We ran LC-ωPBE-D3(BJ)/SMD//B3LYP-D4 with no outer waters and a literature proton hydration energy on the aqueous equilibrium [Ir(OH)5(H2O)]²⁻ ⇌ [Ir(OH)6]³⁻ + H⁺ (remark: the same calculation in ωB97M-V/SMD missed its lab check; the method's mean absolute error on like measurements is 4.1 log units) and found that its negative base-10 logarithm of the acid dissociation constant at 25 °C is 18.4.
We ran PBE0-D3(BJ)/SMD//B3LYP-D4 with no outer waters and a literature proton hydration energy on the aqueous-phase deprotonation [Fe(H$_{2}$O)$_{6}$]³⁺ → [Fe(OH)(H$_{2}$O)$_{5}$]²⁺ + H⁺ (remark: the same calculation in ωB97M-V/SMD missed its lab check; the method's mean absolute error on like measurements is 4.1 log units) and found that its negative base-10 logarithm of the acid dissociation constant at 25 °C is -6.6.
We ran PBE0-D3(BJ)/SMD//B3LYP-D4 with 12 explicit outer waters on the acid–base equilibrium [In(HSO$_{4}$)(H$_{2}$O)$_{5}$]²⁺ ⇌ H⁺ + [In(SO$_{4}$)(H$_{2}$O)$_{5}$]⁺ in aqueous medium (ligand, in any protonation state: sulfate) (remark: the same calculation in ωB97M-V/SMD missed its lab check; the method's mean absolute error on like measurements is 2.2 log units) and found that its negative base-10 logarithm of the acid dissociation constant at 25 °C is -4.6.
When the aqueous equilibrium [LaF4(H2O)3]⁻ ⇌ [LaF4(OH)(H2O)]²⁻ + H2O + H⁺ is calculated with ωB97M-V/SMD//B3LYP-D4 with 12 explicit outer waters (remark: this method missed its lab check; the method's mean absolute error on like measurements is 1.6 log units), the negative base-10 logarithm of the acid dissociation constant at 25 °C is 18.0 and the ΔG°_rxn(25 °C) is 102.9 kJ/mol.
When the aqueous equilibrium [Ti(C2O4)(OH)2(H2O)2] ⇌ [Ti(C2O4)(OH)3(H2O)]⁻ + H⁺ (ligand, in any protonation state: oxalate) is calculated with ωB97M-V/C-PCM//B3LYP-D4 with no outer waters and a literature proton hydration energy (remark: the same calculation in ωB97M-V/SMD missed its lab check), the negative base-10 logarithm of the acid dissociation constant at 25 °C is -1.7.
When the aqueous equilibrium [Cu(NH3)2(H2O)4]²⁺ ⇌ [Cu(NH3)2(OH)(H2O)2]⁺ + H2O + H⁺ is calculated with PBE0-D3(BJ)/SMD//B3LYP-D4 with 12 explicit outer waters (remark: the same calculation in ωB97M-V/SMD missed its lab check; the method's mean absolute error on like measurements is 2.2 log units), the negative base-10 logarithm of the acid dissociation constant at 25 °C is 5.0.
We ran ωB97M-V/C-PCM//B3LYP-D4 with no outer waters and a literature proton hydration energy on the dissociation of C$_{10}$H$_{15}$N$_{2}$O$_{8}$⁻ into H⁺ and C$_{10}$H$_{14}$N$_{2}$O$_{8}$²⁻ in water (ligand, in any protonation state: ethylenediaminetetraacetate) (remark: the same calculation in ωB97M-V/SMD missed its lab check) and found that its negative base-10 logarithm of the acid dissociation constant at 25 °C is 3.8.
When [Co(HO$_{2}$)(H$_{2}$O)$_{5}$]⁺(aq) = [Co(HO$_{2}$)(OH)(H$_{2}$O)$_{4}$](aq) + H⁺(aq) (ligand, in any protonation state: peroxide) is calculated with r²SCAN-D4/SMD//B3LYP-D4 with no outer waters and a literature proton hydration energy (remark: the same calculation in ωB97M-V/SMD missed its lab check; the method's mean absolute error on like measurements is 4.0 log units), the negative base-10 logarithm of the acid dissociation constant at 25 °C is 11.2.
We ran ωB97M-V/C-PCM//B3LYP-D4 with no outer waters and a literature proton hydration energy on the aqueous equilibrium [Ru(HO2)(H2O)5]²⁺ ⇌ [Ru(HO2)(OH)(H2O)4]⁺ + H⁺ (ligand, in any protonation state: peroxide) (remark: the same calculation in ωB97M-V/SMD missed its lab check) and found that its negative base-10 logarithm of the acid dissociation constant at 25 °C is -3.9.
When the conversion of [Zn(C$_{2}$O$_{4}$)(H$_{2}$O)$_{4}$] to [Zn(C$_{2}$O$_{4}$)(OH)(H$_{2}$O)$_{2}$]⁻ in water by H⁺ dissociation coupled with H$_{2}$O elimination (ligand, in any protonation state: oxalate) is calculated with ωB97M-V/SMD//B3LYP-D4 with 12 explicit outer waters (remark: this method missed its lab check; the method's mean absolute error on like measurements is 1.6 log units), the negative base-10 logarithm of the acid dissociation constant at 25 °C is 9.4 and the ΔG°_rxn(25 °C) is 53.6 kJ/mol.
We ran r²SCAN-D4/SMD//B3LYP-D4 with no outer waters and a literature proton hydration energy on the acid dissociation [Ni(C$_{3}$H$_{2}$O$_{4}$)(H$_{2}$O)$_{4}$] ⇌ [Ni(C$_{3}$H$_{2}$O$_{4}$)(OH)(H$_{2}$O)$_{3}$]⁻ + H⁺ in water (ligand, in any protonation state: malonate) (remark: the same calculation in ωB97M-V/SMD missed its lab check; the method's mean absolute error on like measurements is 4.0 log units) and found that its negative base-10 logarithm of the acid dissociation constant at 25 °C is 13.7.
We ran LC-ωPBE-D3(BJ)/SMD//B3LYP-D4 with no outer waters and a literature proton hydration energy on the aqueous conversion of Si(C$_{2}$H$_{3}$O$_{2}$)(OH)$_{3}$ and H$_{2}$O into the Si(C$_{2}$H$_{3}$O$_{2}$)(OH)$_{4}$⁻ anion and H⁺ (ligand, in any protonation state: acetate) (remark: the same calculation in ωB97M-V/SMD missed its lab check; the method's mean absolute error on like measurements is 4.1 log units) and found that its negative base-10 logarithm of the acid dissociation constant at 25 °C is 10.7.
We ran ωB97M-V/C-PCM//B3LYP-D4 with no outer waters and a literature proton hydration energy on the acid–base equilibrium [V(OH)(H$_{2}$O)$_{5}$]²⁺ ⇌ H⁺ + [V(OH)$_{2}$(H$_{2}$O)$_{4}$]⁺ in aqueous medium (remark: the same calculation in ωB97M-V/SMD missed its lab check) and found that its negative base-10 logarithm of the acid dissociation constant at 25 °C is -3.5.
We ran DLPNO-CCSD(T)/CBS//B3LYP-D4 plus ωB97M-V/SMD solvation with no outer waters and a literature proton hydration energy on Ag(H2O)5+ = Ag(OH)(H2O) + 3 H2O + H+ (aqueous) (remark: the same calculation in ωB97M-V/SMD missed its lab check; the method's mean absolute error on like measurements is 4.4 log units; a structure keeps a stray imaginary mode) and found that its negative base-10 logarithm of the acid dissociation constant at 25 °C is 7.4.
We ran DLPNO-CCSD(T)/CBS//B3LYP-D4 plus ωB97M-V/SMD solvation with no outer waters and a literature proton hydration energy on the acid–base equilibrium [Pt(OH)$_{2}$(H$_{2}$O)$_{4}$]²⁺ ⇌ H⁺ + [Pt(OH)$_{3}$(H$_{2}$O)$_{3}$]⁺ in aqueous medium (remark: the same calculation in ωB97M-V/SMD missed its lab check; the method's mean absolute error on like measurements is 4.4 log units) and found that its negative base-10 logarithm of the acid dissociation constant at 25 °C is -8.1.
When the aqueous ionization of [MoO$_{2}$(OH)(H$_{2}$O)$_{3}$]⁺ to [MoO$_{2}$(OH)$_{2}$(H$_{2}$O)] and H⁺ accompanied by H$_{2}$O loss is calculated with ωB97M-V/C-PCM//B3LYP-D4 with no outer waters and a literature proton hydration energy (remark: the same calculation in ωB97M-V/SMD missed its lab check), the negative base-10 logarithm of the acid dissociation constant at 25 °C is -9.9.
We ran ωB97M-V/SMD//B3LYP-D4 with no outer waters and a literature proton hydration energy on the aqueous acid–base equilibrium CH$_{3}$N$_{4}$⁺ ⇌ H⁺ + CH$_{2}$N$_{4}$ (ligand, in any protonation state: tetrazolate) (remark: this method missed its lab check; the method's mean absolute error on like measurements is 3.0 log units) and found that its negative base-10 logarithm of the acid dissociation constant at 25 °C is -7.9 and its ΔG°_rxn(25 °C) is -44.9 kJ/mol.
We ran DLPNO-CCSD(T)/CBS//B3LYP-D4 plus ωB97M-V/SMD solvation with no outer waters and a literature proton hydration energy on the aqueous equilibrium [VOF3(OH)(H2O)]⁻ ⇌ [VO2F3]²⁻ + H2O + H⁺ (remark: the same calculation in ωB97M-V/SMD missed its lab check; the method's mean absolute error on like measurements is 4.4 log units; a large T1 diagnostic) and found that its negative base-10 logarithm of the acid dissociation constant at 25 °C is 4.2.
When the aqueous equilibrium [VOCl(OH)(H2O)3]⁺ ⇌ [VO2Cl(H2O)3] + H⁺ is calculated with PBE0-D3(BJ)/SMD//B3LYP-D4 with no outer waters and a literature proton hydration energy (remark: the same calculation in ωB97M-V/SMD missed its lab check; the method's mean absolute error on like measurements is 4.1 log units), the negative base-10 logarithm of the acid dissociation constant at 25 °C is -5.0.
When the dissociation of [In(C$_{2}$HO$_{4}$)(H$_{2}$O)$_{6}$]²⁺ into [In(C$_{2}$O$_{4}$)(H$_{2}$O)$_{4}$]⁺, H⁺ and 2 H$_{2}$O in water (ligand, in any protonation state: oxalate) is calculated with LC-ωPBE-D3(BJ)/SMD//B3LYP-D4 with no outer waters and a literature proton hydration energy (remark: the same calculation in ωB97M-V/SMD missed its lab check; the method's mean absolute error on like measurements is 4.1 log units), the negative base-10 logarithm of the acid dissociation constant at 25 °C is -9.7.
We ran ωB97M-V/SMD//B3LYP-D4 with no outer waters and a literature proton hydration energy on the solution-phase equilibrium [Ge(C$_{2}$O$_{4}$)(OH)$_{3}$(H$_{2}$O)]⁻ ⇄ [Ge(C$_{2}$O$_{4}$)(OH)$_{4}$]²⁻ + H⁺ (solvent: water) (ligand, in any protonation state: oxalate) (remark: this method missed its lab check; the method's mean absolute error on like measurements is 4.1 log units) and found that its negative base-10 logarithm of the acid dissociation constant at 25 °C is 5.4 and its ΔG°_rxn(25 °C) is 31.0 kJ/mol.
When the acid dissociation [Si(C$_{6}$H$_{5}$O$_{2}$)(OH)$_{3}$] ⇌ [Si(C$_{6}$H$_{4}$O$_{2}$)(OH)$_{3}$]⁻ + H⁺ in water (ligand, in any protonation state: catecholate) is calculated with r²SCAN-D4/SMD//B3LYP-D4 with no outer waters and a literature proton hydration energy (remark: the same calculation in ωB97M-V/SMD missed its lab check; the method's mean absolute error on like measurements is 4.0 log units), the negative base-10 logarithm of the acid dissociation constant at 25 °C is 4.1.
We ran ωB97M-V/C-PCM//B3LYP-D4 with no outer waters and a literature proton hydration energy on the conversion of [MoO$_{2}$(C$_{2}$HO$_{4}$)$_{2}$(H$_{2}$O)$_{2}$] to [MoO$_{2}$(C$_{2}$H$_{2}$O$_{4}$)(C$_{2}$O$_{4}$)(OH)]⁻ in water by H⁺ dissociation coupled with H$_{2}$O elimination (ligand, in any protonation state: oxalate) (remark: the same calculation in ωB97M-V/SMD missed its lab check) and found that its negative base-10 logarithm of the acid dissociation constant at 25 °C is -11.9.
We ran LC-ωPBE-D3(BJ)/SMD//B3LYP-D4 with no outer waters and a literature proton hydration energy on the solution-phase equilibrium [AsO$_{2}$(HO$_{2}$)(OH)]⁻ ⇄ [AsO$_{3}$(HO$_{2}$)]²⁻ + H⁺ (solvent: water) (ligand, in any protonation state: peroxide) (remark: the same calculation in ωB97M-V/SMD missed its lab check; the method's mean absolute error on like measurements is 4.1 log units) and found that its negative base-10 logarithm of the acid dissociation constant at 25 °C is 13.8.